First-principles data

- migration of Cl along a Σ3 [1-10](112) symmetric tilt grain boundary in fcc-Rh: RPBE (remark: the same calculation in r2SCAN missed its lab check; may depend on the cell's width) migration energy of the Cl interstitial or interstitialcy along [11-1] 2.10 eV
- MoOCl<sub>4</sub> adsorbate on Si-terminated Mo<sub>3</sub>Si(110) bearing 5.2 I atoms nm⁻², surface cell area 1.35 nm²: RPBE//rev-vdW-DF2 (remark: the same calculation in rev-vdW-DF2 missed its lab check on clean surfaces) energy of adsorption (negative = exothermic) -0.47 eV